AgBa2LiH6 (space group No. 225) / r²SCAN shifted to the HSE06 gap / direct absorption at 589 nm 1.2 per μm / efficiency of an ideal solar cell 0.5 μm thick by direct absorption 19.8 %
Pa3BiCs4O12 (space group No. 229) / r²SCAN shifted to the HSE06 gap / direct absorption at 589 nm 0.00 per μm / efficiency of an ideal solar cell 0.5 μm thick by direct absorption 10.3 %
AuAg3Te2 (space group No. 214) / r²SCAN shifted to the HSE06 gap / direct absorption at 589 nm 23 per μm / efficiency of an ideal solar cell 0.5 μm thick by direct absorption 17.7 %
ScUF6 (space group Fm-3m) / r²SCAN+U shifted to the HSE06 gap / direct absorption at 589 nm 0.00 per μm / efficiency of an ideal solar cell 0.5 μm thick by direct absorption 7.9 %
MgZrIrIn (space group F-43m) / r²SCAN shifted to the HSE06 gap / direct absorption at 589 nm 7.5 per μm / efficiency of an ideal solar cell 0.5 μm thick by direct absorption 12.6 %
RbAg3ZrS4 (space group P-43m) / r²SCAN+rVV10 shifted to the HSE06 gap / direct absorption at 589 nm 0.00 per μm / efficiency of an ideal solar cell 0.5 μm thick by direct absorption 2.2 %
IrBiTe (space group No. 198) / r²SCAN shifted to the HSE06 gap / direct absorption at 589 nm 47 per μm / efficiency of an ideal solar cell 0.5 μm thick by direct absorption 23.8 %
NiRb2Cl6 (space group No. 225) / r²SCAN+U+rVV10 shifted to the HSE06 gap / direct absorption at 589 nm 0.15 per μm / efficiency of an ideal solar cell 0.5 μm thick by direct absorption 12.8 %